Simulation summary

Calculations on a 2D slab of Sn₂ZrHfN₄Cl₄ with PET-OMat-S (machine-learned potential) yield an E_f of -1.09 eV/atom. With r²SCAN, we obtain for a 2D slab of HfTe₂ (hafnium(IV) telluride) [#164] (layer count 1) (remark: doubtful: it includes the strain energy of another functional's geometry) an E_f of -0.95 eV/atom. Calculations on VHfS₄ [#7] with GGA-PBEsol yield an E_f of -1.07 eV/atom. Calculations on Mo₂WSi₆ [#71] with LDA (remark: doubtful: it includes the strain energy of another functional's geometry) yield an E_f of -0.54 eV/atom. With GGA-PBEsol, we obtain for PdPt3Se4S4 [P-1] an E_f of -0.29 eV/atom. Calculations on WNb [#65] with MACE-MPA-0 (machine-learned potential) yield an E_f of -0.05 eV/atom. With GGA-PBE, we obtain for Mg2In3GaO8 [R-3m] an E_f of -1.93 eV/atom. With GGA-PBEsol, we obtain for V₂NbTa₃N₆ [#150] an E_f of -1.28 eV/atom. Calculations on η-Sn₄Au [#68] with RPBE (remark: doubtful: it includes the strain energy of another functional's geometry) yield an E_f of -0.02 eV/atom. When Sn4Au (η, Aea2) is measured, the formation enthalpy is -38.7 kJ/mol (273 K). Calculations on Sc3In2N5 [C2/m] with r²SCAN (remark: doubtful: it includes the strain energy of another functional's geometry) yield an E_f of -1.25 eV/atom. Calculations on GaCoHf [#189] with GGA-PBEsol yield an E_f of -0.59 eV/atom. With GGA-PBEsol, we obtain for C49 titanium disilicide (remark: doubtful: it includes the strain energy of another functional's geometry) an E_f of -0.67 eV/atom. As measured, TiSi2 (Fddd) has a formation enthalpy of -42.9 kcal/mol (298 K). Calculations on a 2D slab of PtZrS₂Se₂ [#6] (layer count 1) with optB88-vdW (remark: doubtful: it includes the strain energy of another functional's geometry) yield an E_f of -0.85 eV/atom. With PBE+D3(BJ), we obtain for Ga₄TeSe₃ [#156] an E_f of -0.48 eV/atom. Calculations on a 2D slab of GeBiSbTe₄ [#6] (layer count 1) with rev-vdW-DF2 yield an E_f of -0.09 eV/atom. Calculations on Ca₅Ba₂ [#12] with LDA (remark: doubtful: it includes the strain energy of another functional's geometry) yield an E_f of 0.06 eV/atom. Calculations on VNbTa₂Ti₂C₆ [#38] with r²SCAN+rVV10 (remark: doubtful: it includes the strain energy of another functional's geometry) yield an E_f of -0.82 eV/atom. With GGA-PBEsol, we obtain for chalcopyrite copper indium selenide [#122] an E_f of -0.41 eV/atom. In the lab, CuInSe2 (I-42d) shows a formation enthalpy of -200 kJ/mol. With PBE+D2, we obtain for Al₃Ga₅N₃SbAs₄ [#156] (remark: doubtful: it includes the strain energy of another functional's geometry) an E_f of -0.19 eV/atom. With LDA, we obtain for a 2D slab of HfSTe [#156] (layer count 1) (remark: doubtful: it includes the strain energy of another functional's geometry) an E_f of -1.21 eV/atom. With GGA-PBEsol, we obtain for Zn₆Te₂SSe₃ [#5] an E_f of -0.58 eV/atom. Calculations on a 2D slab of ZnMgCd₂Cl₈ with PET-OMat-S (machine-learned potential) yield an E_f of -1.46 eV/atom. With GGA-PBE, we obtain for InAlZn₂Sc₂O₈ [#8] (remark: doubtful: it includes the strain energy of another functional's geometry) an E_f of -2.32 eV/atom. Calculations on In₂SeS [#186] with r²SCAN+D3(BJ) yield an E_f of -0.71 eV/atom.